Compound  Case  Theory  A_iso(¹³C) [MHz]  ¹³C anisotropic hyperfine parameter b (A∥ = a + 2b) [MHz]  Integrated spin magnetization in the atom's Voronoi volume [electrons]
4H-carborundum  O at an interstitial site, 4H polytype, charge +1, spin 1/2, about Cs symmetry, nucleus: C with 1 O at 1.39 Å and 2 Si at 1.81 Å, with the most spin  PBEsol on HSE06 geometries  52.7  62.0  0.624